DFT results

crystal & space group & case & theory & remark & surface energy [J/m^2] \\
\hline
CdAlSiAs$_{3}$ & Cc & (310) slab & r2SCAN meta-GGA & - & 0.67 \\
Cd$_{2}$Se$_{3}$S & Pc & (001) slab & r²SCAN+rVV10 & - & 0.45 \\
Sr$_{4}$Re$_{6}$O$_{19}$ & P-3m1 & (0001) slab & r2SCAN meta-GGA & - & 0.54 \\
LaInO3 & R-3 & (11-20) surface & r2SCAN meta-GGA & - & 0.94 \\
magnesium antimonide (Mg$_{3}$Sb$_{2}$) & Fdd2 & (011) slab & r2SCAN meta-GGA & - & 0.44 \\
nickel metavanadate (NiV$_{2}$O$_{6}$) & P2$_{1}$/c & (010) slab & r2SCAN meta-GGA & - & 0.78 \\
lithium metavanadate (LiVO$_{3}$) & R3c & (11-23) slab & r²SCAN+rVV10 & - & 0.93 \\
Cu$_{2}$SbI$_{2}$ & R3m & (0001) slab & r²SCAN+rVV10 & - & 0.09 \\
ErHg & Pm-3m & (111) surface & r2SCAN meta-GGA & - & 1.18 \\
GdTaON$_{2}$ & Pna2$_{1}$ & (013) slab & r2SCAN meta-GGA & - & 1.57 \\
RbHg3Cd3GeAs3S12 & R3 & (02-21) surface & r²SCAN+rVV10 & - & 0.53 \\
HgZn$_{2}$Te$_{3}$ & Cmc2$_{1}$ & (010) slab & r2SCAN meta-GGA & - & 0.22 \\
CoNiBe2 & P4/mmm & (001) surface, no spin & r2SCAN meta-GGA & - & 2.72 \\
NiAs-type magnesium telluride & - & (20-23) slab & DFT (PBEsol) & - & 0.47 \\
Th3P4-type La$_{3}$Se$_{4}$ & - & (332) slab & r2SCAN meta-GGA & - & 0.63 \\
Cs$_{3}$(P$_{2}$O$_{2}$F$_{10}$)(PF$_{6}$) & P-1 & (1-10) slab & r2SCAN meta-GGA & - & 0.10 \\
Al2AsP & P-4m2 & (100) surface & r2SCAN meta-GGA & - & 0.94 \\
Nb$_{19}$Ge$_{5}$ & P2/m & (11-5) slab & r2SCAN meta-GGA & - & 2.17 \\
AgZn$_{2}$GaTe$_{4}$ & I-42m & (001) slab & r²SCAN+rVV10 & - & 0.49 \\
TiTaReOs & R-3m & (02-21) slab & r2SCAN meta-GGA & - & 3.59 \\
MgAl$_{2}$SiP$_{4}$ & I-42m & (211) slab & r²SCAN+rVV10 & - & 1.24 \\
PtGe$_{2}$S$_{2}$ & R-3 & (40-41) slab & r²SCAN+rVV10 & - & 0.97 \\
CdCr2Te3 & I-4m2 & (101) surface & r²SCAN+rVV10 & - & 0.37 \\
ZnIn$_{2}$GeN$_{4}$ & Pc & (210) slab & r²SCAN+rVV10 & - & 1.80 \\
MgMoN$_{2}$ & P6$_{3}$/mmc & (10-13) slab & r2SCAN meta-GGA & - & 2.78 \\
LiBO2 & Pnma & (011) surface & r²SCAN+rVV10 & - & 0.40 \\
Pt$_{5}$P$_{5}$HS$_{5}$Cl$_{2}$ & Pc & (210) slab & r2SCAN meta-GGA & - & 0.80 \\
Cu$_{2}$Be$_{13}$Te$_{14}$ & P222$_{1}$ & (010) slab & r²SCAN+rVV10 & may be polar & 1.10 \\
Zr3TiSn4O12 & R3m & (11-20) surface & r2SCAN meta-GGA & - & 1.48 \\
trifluorosulfonium tetrafluoroborate ((SF$_{3}$)(BF$_{4}$)) & Pnma & (101) slab & r2SCAN meta-GGA & - & 0.05 \\
Fe$_{2}$MnGa & Fm-3m & (311) slab & r2SCAN meta-GGA & - & 1.60 \\
ZrTa$_{2}$S$_{6}$ & P-31m & (0001) slab & r²SCAN+rVV10 & - & 0.19 \\